DFT results

Formula; Space group; Method; ρ [g/cc]; E_hull (compound itself excluded from the hull) [meV/atom]; Energy of cohesion [eV/atom]
trigonal Cs3LaV2O8; P-3m1; r2SCAN; 4.50; -22; 5.49
tetragonal Rb2HgGeTe4; I-42m; r²SCAN+rVV10; 5.69; -20; 2.70